Calculated properties

Task: estimate the ωB97M-V//ωB97X-D3(BJ) result for the gas-phase dissociation SiI(NMe2)3 → SiI(NMe2)2 + NMe2 (remark: not checked against measurements).
Answer: bond dissociation energy at 0 K 4.17 eV

Task: estimate the r2SCAN+rVV10 result for the reaction N-H* + Hf(NEtMe)4 → N-Hf(NEtMe)3* + HNEtMe (first ligand exchange) on 2×1-reconstructed Si(100) with NH2 and H sharing each dimer and no alternation of the NH2 side along the row (1.18 nm² cell) (remark: this method missed its lab check on barriers; crowded by its periodic images).
Answer: activation barrier (from the adsorbed state) 0.39 eV, transition-state energy (relative to the separated reactants) -0.55 eV and reverse barrier (from the adsorbed products) 0.55 eV